Simulation summary

compound; symmetry; system; functional; surface energy σ [J/m2]
(11-20) CuCoS2 surface; R-3m; 14.9 Å film; PBEsol; 0.8